Calculated properties

[LDA] chromium nickel germanide CrNiGe (No. 63), neutral nickel vacancy (VNi), 24-atom host supercell, chemical potentials taken from the elemental phases (remark: doubtful: it includes the strain energy of another functional's geometry): formation energy = 1.0 eV
[PBEsol] RuRhCoAl intermetallic (No. 156), (11-20) slab, thickness t = 5.4 Å: surface energy = 2.5 J/m2